Q: What does r²SCAN+rVV10 give for Co_3 supported on Si(100)(2×1)-H, two H per dimer (one on each dimer atom) (most stable structure found, including reactions with the surface) (remark: this method missed its lab check; an atom lies within the surface; it reacts with the surface, and a lower structure may well be missing)?
A: The E_b/n relative to isolated adatoms (positive = attractive) is 0.20 eV and the cluster binding energy per atom with respect to atoms in vacuum (> 0 if bound) is 3.69 eV.

Task: estimate the RPBE result for an adsorbed magnesium cluster of 2 atoms on the clean Ti-terminated TiN(111) surface (minimum-energy configuration found, non-reacted with the surface) (remark: the same calculation in r2SCAN+rVV10 missed its lab check; the program warned about an electronic state; the slab's magnetism may be an artefact).
Answer: E_b/n relative to isolated adatoms (positive = attractive) 0.02 eV, ΔE for detaching one adatom to infinite separation on the surface 0.03 eV, ΔE per atom relative to bulk metal -0.32 eV and cluster binding energy per atom with respect to atoms in vacuum (> 0 if bound) 1.66 eV

Task: estimate the GGA-PBEsol result for Ag_4/hydroxylated α-Al₂O₃(0001) with 15.3 μ-OH per nm² (minimum-energy configuration found, non-reacted with the surface) (remark: the same calculation in r2SCAN+rVV10 missed its lab check).
Answer: E_b/n relative to isolated adatoms (positive = attractive) 1.20 eV, ΔE for detaching one adatom to infinite separation on the surface 1.94 eV, ΔE per atom relative to bulk metal 1.44 eV, cluster binding energy per atom with respect to atoms in vacuum (> 0 if bound) 1.65 eV and reaction energy for dissociation into adsorbed fragments of 2 and 2 atoms 0.96 eV